Q: What does r2SCAN meta-GGA give for the (010) surface of AgZnInTe3 [Cm]?
A: The VBM depth below vacuum is 5.31 eV.

Task: estimate the r2SCAN's bands fitted to HSE06's (with spin-orbit coupling) result for Mg3ZnTe4 [I-42m] (temperature: 900, bands: hse06, carriers: holes, doping: 19).
Answer: energy gap E_g of the band structure used, at the HSE06+SOC level 2.64 eV

Task: estimate the r2SCAN meta-GGA result for CaLa4Si3O13 [P63].
Answer: bulk modulus B_0 122 GPa

Q: What does the Boltzmann equation for a metal (r2SCAN, scaled by Ziman's formula, with PBEsol's spin-orbit correction) give for half-Heusler MgPdSb [F-43m]?
A: The phonon-limited resistivity at 77 K from the Ziman formula (r2SCAN, including any spin-orbit correction) is 1.97 μΩ cm.